First-principles data

Calculations on HgBr (space group I4/mmm, #139) with rSCAN (remark: doubtful: it includes the strain energy of another functional's geometry) yield an E_f of -0.59 eV atom⁻¹. When HgBr (I4/mmm) is measured, the formation enthalpy is -206.7 kJ/mol for Hg2Br2, or -0.5356 eV/atom (298 K).